Calculations on an O atom (bonded to 4 Zn at 1.93 to 2.00 Å) in amorphous In-Zn oxide (In:Zn = 1:3) (defect-free, quenched sample 7) with HSE06 on r²SCAN geometries (remark: such values missed their lab check; a learned potential made the glass) yield a ¹⁷O quadrupole coupling C_Q (eQV_zz/h) of -1.59 MHz.

Calculations on an O atom (bonded to 2 In and 1 Ga; 2.68 Å from the defect) at an O vacancy with one H 2.0 Å away (charge -1; as H on metal; the missing O was bonded to 3 In; the metals nearest to the vacant site are In at 1.7 Å, In at 1.7 Å, In at 2.2 Å, Ga at 3.6 Å and Ga at 3.6 Å) in non-crystalline In–Ga–Zn oxide with [In]:[Ga]:[Zn] = 3:1:2 with r2SCAN meta-GGA (remark: such values missed their lab check; a learned potential made the glass; metals trap two of the electrons, and in HSE06 such forms are almost never as stable as charge +1) yield a ¹⁷O quadrupole coupling C_Q (eQV_zz/h) of 4.35 MHz and a η_Q of 0.81.

With r2SCAN meta-GGA, we obtain for an O atom (bonded to 2 In and 1 Zn; 3.99 Å from the defect) at an O vacancy (charge +2; the missing O was bonded to 4 In; nearest metals In at 2.2 Å, In at 2.5 Å, In at 2.5 Å, In at 2.6 Å and In at 3.1 Å) in amorphous In-Ga-Zn oxide (In:Ga:Zn = 4:1:1) (remark: such values missed their lab check; a learned potential made the glass) a ¹⁷O quadrupole coupling C_Q (eQV_zz/h) of 5.77 MHz and a η_Q of 0.40.

With HSE06 on r²SCAN geometries, we obtain for an O atom (bonded to 2 Ga and 2 Zn; 2.76 Å from the defect) at an O vacancy (charge +2; the missing O was bonded to 2 Ga and 1 Zn; nearest metals Ga at 1.7 Å, Ga at 2.0 Å, Zn at 2.3 Å, Ga at 2.6 Å and Ga at 2.7 Å) in Ga-Zn-O in the amorphous phase (Ga:Zn at. ratio 1:1) (remark: such values missed their lab check; a learned potential made the glass) a ¹⁷O quadrupole coupling C_Q (eQV_zz/h) of 2.33 MHz.

Calculations on an O atom (bonded to 3 Ga; 2.24 Å from the defect) at interstitial H (charge -1; as H on metal; nearest metals Ga at 1.7 Å, Ga at 1.9 Å, Ga at 2.7 Å, Ga at 3.3 Å and Ga at 3.4 Å) in Ga-Zn-O in the amorphous phase (Ga:Zn at. ratio 5:1) with HSE06 on r²SCAN geometries (remark: such values missed their lab check; a learned potential made the glass; usually not the lowest form at this charge) yield a ¹⁷O quadrupole coupling C_Q (eQV_zz/h) of 5.86 MHz.

Calculations on an O atom (bonded to 1 In and 2 Ga; to 1 In, 2 Ga and 1 Zn without the defect; 2.66 Å from the defect) at an O vacancy holding one H (charge +1; as H on metal; the missing O was bonded to 2 In, 1 Ga and 1 Zn; nearest metals Zn at 2.0 Å, In at 2.2 Å, In at 2.3 Å, Ga at 2.5 Å and In at 3.3 Å) in non-crystalline In–Ga–Zn oxide with [In]:[Ga]:[Zn] = 1:2:1 with r2SCAN meta-GGA (remark: such values missed their lab check; a learned potential made the glass) yield a ¹⁷O quadrupole coupling C_Q (eQV_zz/h) of 4.11 MHz and a η_Q of 0.67.

With HSE06 on r²SCAN geometries, we obtain for an O atom (bonded to 3 Ga; 2.81 Å from the defect) at an O vacancy holding one H (charge -1; as H on metal; the missing O was bonded to 2 Ga and 1 Zn; nearest metals Ga at 1.4 Å, Zn at 1.8 Å, Ga at 2.2 Å, Ga at 3.1 Å and Ga at 3.2 Å) in Ga-Zn-O in the amorphous phase (Ga:Zn at. ratio 2:1) (remark: such values missed their lab check; a learned potential made the glass; metals trap two of the electrons) a ¹⁷O quadrupole coupling C_Q (eQV_zz/h) of 5.78 MHz.

Calculations on an O atom (bonded to 1 In, 1 Ga and 1 Zn; to 1 In, 1 Ga and 2 Zn without the defect; 3.83 Å from the defect) at interstitial H (charge +1; as a hydroxyl; nearest metals Ga at 2.5 Å, Ga at 2.5 Å, In at 2.8 Å, In at 2.8 Å and Ga at 3.2 Å) in InGaZnO4 in the amorphous state with r2SCAN meta-GGA (remark: such values missed their lab check; a learned potential made the glass; includes a lasting rearrangement of the glass) yield a ¹⁷O quadrupole coupling C_Q (eQV_zz/h) of 4.62 MHz and a η_Q of 0.78.

With r2SCAN meta-GGA, we obtain for an O atom (bonded to 2 In and 1 Ga at 1.82 to 2.33 Å) in amorphous In-Ga-Zn oxide (In:Ga:Zn = 3:1:1) (defect-free, quenched sample 5) (remark: such values missed their lab check; a learned potential made the glass) a ¹⁷O quadrupole coupling C_Q (eQV_zz/h) of 5.23 MHz and a η_Q of 0.23.

Calculations on an O atom (bonded to 4 Ga at 1.95 to 2.10 Å) in Ga2O3 in the amorphous state (no defects, quench #7) with HSE06 on r²SCAN geometries (remark: such values missed their lab check; a learned potential made the glass) yield a ¹⁷O quadrupole coupling C_Q (eQV_zz/h) of 1.61 MHz.

Calculations on an O atom (bonded to 1 In and 3 Zn; 3.59 Å from the defect) at interstitial H (charge +1; as a hydroxyl; nearest metals In at 2.4 Å, Zn at 2.5 Å, In at 2.6 Å, In at 2.7 Å and In at 3.0 Å) in non-crystalline In–Ga–Zn oxide with [In]:[Ga]:[Zn] = 5:1:6 with HSE06 on r²SCAN geometries (remark: such values missed their lab check; a learned potential made the glass) yield a ¹⁷O quadrupole coupling C_Q (eQV_zz/h) of -2.71 MHz.

With HSE06 on r²SCAN geometries, we obtain for an O atom (bonded to 2 Ga and 1 Zn; 3.92 Å from the defect) at interstitial H (charge -1; as a hydroxyl; nearest metals Zn at 2.4 Å, Zn at 2.5 Å, Zn at 2.6 Å, Zn at 2.6 Å and Ga at 3.2 Å) in amorphous Ga-Zn oxide (Ga:Zn = 1:2) (remark: such values missed their lab check; a learned potential made the glass; metals trap two of the electrons, and in HSE06 such forms are almost never as stable as charge +1; includes a lasting rearrangement of the glass) a ¹⁷O quadrupole coupling C_Q (eQV_zz/h) of 5.93 MHz.